Compound	Space group	Case	Method	Result
VSn3Se8	P-3m1	-	r2SCAN+D3(BJ)	cell parameter a 7.609 angstrom; c 5.880 angstrom; crystallographic density Dx 5.851 g/cm^3; mean NN distance 2.617 angstrom
NiSbSn	R-3m	biaxially strained by -1.5% in the (0001) plane	r2SCAN	cell parameter a 4.454 angstrom; c 21.78 angstrom; crystallographic density Dx 7.965 g/cm^3; mean NN distance 2.696 angstrom; shortest center-to-vertex distance in the Sn coordination polyhedron 2.688 angstrom; distance from Sn to its farthest first-shell neighbor 3.136 angstrom
Pt4S3Se3Te2	Cm	-	r2SCAN+D3(BJ)	cell parameter a 21.68 angstrom; b-axis length 3.740 angstrom; c 6.466 angstrom; crystallographic density Dx 9.057 g/cm^3; mean NN distance 2.494 angstrom; angle β between the conventional lattice vectors a and c 106.8 °
Al8Cu3Ti	C222	-	r2SCAN	cell parameter a 5.030 angstrom; b-axis length 8.920 angstrom; c 8.285 angstrom; crystallographic density Dx 4.059 g/cm^3; mean NN distance 2.547 angstrom; shortest center-to-vertex distance in the Ti coordination polyhedron 2.515 angstrom